Simulation summary

Crystal, Symmetry, System, Method, Remark, net magnetization [Bohr magnetons per atom], measured
SrBaRu2O6, #225, -, AM05, doubtful, 0.34, -
FeSi, #191, -, PBEsol, -, 0.55, "FeSi (phase not stated): saturation moment per atom 0.1 μB (5 K, disordered alloy, per Fe atom, magnetisation measurements)"
Fe8Co7Ni, #123, -, WC, -, 2.17, -
rock-salt EuO, -, "+1% uniaxial strain along [111], other dimensions held", LDA, -, 3.45, "unstrained EuO (rock-salt, Fm-3m): saturation moment per atom 3.4 μB"
C14 TiMn2, -, "+2.4% biaxial strain in the (0001) plane, other dimensions held", r2SCAN, doubtful: it relaxed to a cell whose proportions differ from the given one's by over 8%, 1.61, -
Mn3Fe4CdO12, #12, -, PBE+U, -, 0.19, -
EuMoC4, #55, -, PBE+U, -, 1.17, -
Sr2ZrRuO6, #87, +1% uniaxial strain along [001], PBE, -, 0.20, -
Mg7V, I4/mmm, -2.4% biaxial strain in the (110) plane, PBE, -, 0.00, -
CsNaNiO2, #12, -, r2SCAN, -, 0.00, -
RuCo, #8, -3% uniaxial strain along [001], PBE, -, 0.21, -
SrMgNi4O8, #119, spins alternating (100) planes, PBEsol, -, 0.00, -
Mn2CuAuIn8, #89, -, PBEsol, -, 0.02, -
BaFeF5, #19, -, PBE+U, -, 0.00, -
FeBr3, #148, +2.4% biaxial strain in the (0001) plane, LDA, -, 0.00, -
RuPdGe, #129, "+3% biaxial strain in the (001) plane, other dimensions held", PBEsol, -, 0.00, -
CoPtCu, P3m1, +1.5% biaxial strain in the (0001) plane, PBE, -, 0.66, -
La2RuAlO6, #123, -, PBE, doubtful, 0.07, -
Mn4SiGe3, #146, "+3% biaxial strain in the (11-20) plane, other dimensions held", PBE, -, 1.01, -
MgMn2O4, #227, -, LDA, -, 0.57, "MgMn2O4 (phase not stated): saturation moment per atom 0.029 μB (4.2 K, approximate)"
Fe3Au3O8, #155, "-3% biaxial strain in the (0001) plane, other dimensions held", PBEsol, -, 0.55, -
TiNbO4, #29, -3.6% biaxial strain in the (100) plane, r2SCAN, -, 0.16, -
K6Na8Mn2O9, #147, -, r2SCAN, -, 0.40, -
Fe5Co3, #229, -, PBEsol, -, 2.29, -